Within r²SCAN, TlCuSe [P4/nmm] is found to have a static dielectric constant of 36.1.